{"formula": "tetragonal Ruddlesden-Popper Sr3Hf2O7", "case": "-0.8% biaxial strain in the (001) plane", "xc": "MACE-MPA-0+D3(BJ) (machine-learned potential)", "E_strain [meV atom⁻¹]": 1.879, "average of the two in-plane principal stresses (tension taken as positive) [GPa]": -2.610}
{"formula": "spinel MgNi2O4", "xc": "GGA-PBEsol", "V/N [Å³ per atom]": 9.8}
{"formula": "Ga3Al", "sg": "I4/mmm", "xc": "r2SCAN+rVV10", "N(E) within ~0.2 eV of EF [states/eV per atom]": 0.394, "mean magnitude of the group velocity on the Fermi surface [10⁵ m/s]": 14.81}
{"formula": "HfNF", "sg": "F-43m", "xc": "vdW-DF-C09", "electron effective mass [m0]": 1.08}